When orthorhombic CuZnBi (space group Cmcm) is calculated with rVV10, the K_0 is 46 GPa.

When orthorhombic Ca2ZnSi (space group Amm2) is calculated with GGA-PBEsol, the K_0 is 44 GPa.

We ran GGA-PBEsol on rhombohedral chromium gallium carbide (space group R3m) and found that its K_0 is 208 GPa. As measured, Cr2GaC (MAX phase, P63/mmc) has a bulk modulus of 188 GPa.

When rhombohedral ZnTlAs3O6 (space group R3) is calculated with HSE03, the K_0 is 19 GPa.

We ran PET-OMAD-S (machine-learned potential) on rhombohedral calcium carbodiimide (space group R-3m) and found that its K_0 is 71 GPa.

When orthorhombic PtCuAl (space group Ama2) is calculated with EAM (force field), the K_0 is 132 GPa.

We ran rev-vdW-DF2 on HgAsAlSeTe3 (space group P1) and found that its K_0 is 27 GPa.

We ran PET-MAD-S 1.6 (machine-learned potential) on monoclinic Pb5GeTe6 (space group C2/m) and found that its K_0 is 39 GPa.

We ran SevenNet-l3i5 (machine-learned potential) on tetragonal TiCu3Ga4 (space group P4/mmm) and found that its K_0 is 111 GPa.

We ran HSE06 hybrid DFT on hexagonal Hf2Ta2Al3 (space group P6/mmm) and found that its K_0 is 146 GPa.

We ran DFT-LDA on cubic Hf3ZrN (space group Pm-3m) and found that its K_0 is 167 GPa.

We ran SevenNet-0 (machine-learned potential) on tetragonal Sc2TiInO (space group P4/mmm) (remark: doubtful: it relaxed to a cell whose proportions differ from the given one's by over 8%) and found that its K_0 is 97 GPa.

We ran SevenNet-l3i5+D3(BJ) (machine-learned potential) on cubic KNa2As (space group Fm-3m) and found that its K_0 is 26 GPa.

We ran HSE06 hybrid DFT on cubic Co2GaGe (space group Fm-3m) and found that its K_0 is 161 GPa.

When SrSnTe2 (space group R-3m) is calculated with PET-OMat-S (machine-learned potential), the K_0 is 35 GPa.

We ran GGA-PBEsol on InBN2 (space group P-4m2) and found that its K_0 is 220 GPa.